Calculated properties

According to DFT (PBEsol), hexagonal ZnTe in P6₄22, no. 181 (+2.25% (0001) biaxial strain) has an a-axis length of 4.362 Å, a lattice parameter c of 9.390 Å, a crystal density of 6.213 g/cm³, an average nearest-neighbor distance of 2.684 Å, a shortest Te nearest-neighbour distance of 2.684 Å and a longest Te–neighbour distance in the first coordination sphere of 2.684 Å. When unstrained ZnTe (zincblende, F-43m) is measured, the density is 5.7 g/cm³.
According to r2SCAN meta-GGA, hexagonal VWN₂ in P6̄m2, no. 187 has an a-axis length of 2.804 Å, a lattice parameter c of 16.63 Å, a crystal density of 11.56 g/cm³ and an average nearest-neighbor distance of 2.117 Å.
According to DFT (PBE), a sheet of BN (-1.5% in-plane biaxial strain) has a conduction band minimum below the vacuum level of 1.14 eV.
At the DFT-LDA level, trigonal ReMoS₂Te₂ in P3m1, no. 156 (remark: doubtful: it includes the strain energy of another functional's geometry) shows an enthalpy of formation of -0.38 eV per atom.
According to r2SCAN meta-GGA, monoclinic HfSn₃O₈ in C2/m, no. 12 (remark: doubtful: it includes the strain energy of another functional's geometry) has an enthalpy of formation of -2.32 eV per atom.
According to revPBE+D3(BJ), trigonal In₂AlN₂Sb in P3m1, no. 156 has an average volume per atom of 17.6 Å³/atom.
According to SevenNet-0+D3(BJ) (machine-learned potential), hexagonal InGaSSe in P6̄m2, no. 187 (uniaxial strain ∥ [0001]: -1%) has a lowest optical phonon frequency at Γ (imaginary shown as negative) of 19.31 cm⁻¹.
At the DFT (PBE) level, InGaPAs in R3m shows an enthalpy of formation of -0.30 eV per atom.
At the vdW-DF level, monoclinic LiV₂O₄ in P2/m, no. 10 shows a theoretical energy band gap of 0.00 eV.
At the PBE+D3(BJ) level, GeF4 in I4/mmm shows a theoretical minimum direct energy gap of 4.008 eV.
At the MACE-MPA-0 (machine-learned potential) level, tetragonal NbP in I4₁md, no. 109 (-0.5% (001) biaxial strain) shows a lowest optical phonon frequency at Γ (imaginary shown as negative) of 141.3 cm⁻¹.
According to DFT (PBEsol), orthorhombic ZrW₃Si₄ in Pmm2, no. 25 has an average volume per atom of 15.3 Å³/atom.
According to DFT-LDA, tetragonal Na₂MgZnAs₂ in P4̄m2, no. 115 (+1% (001) biaxial strain) has a strain energy per atom of 1.275 meV per atom and an average of the two in-plane principal stresses (tension taken as positive) of 0.945 GPa.
At the DFT-LDA level, orthorhombic AlBN₂ in Amm2, no. 38 (remark: doubtful) shows a hole eff. mass (directional harmonic avg.) of 1.118 m0.
At the MACE-MPA-0 (machine-learned potential) level, rhombohedral Ru₃Co₃Ni in R3m, no. 160 (uniaxial strain ∥ [0001]: +1.5%) shows a strain energy per atom of 3.030 meV per atom and a uniaxial stress σ (positive in tension) of 5.129 GPa.
According to DFT (PBEsol), rhombohedral Ge₃Si₇ in R3m, no. 160 (+2% (0001) biaxial strain) has an a-axis length of 3.967 Å, a lattice parameter c of 47.22 Å, a crystal density of 3.209 g/cm³, an average nearest-neighbor distance of 2.379 Å, a shortest Ge nearest-neighbour distance of 2.401 Å and a longest Ge–neighbour distance in the first coordination sphere of 2.454 Å.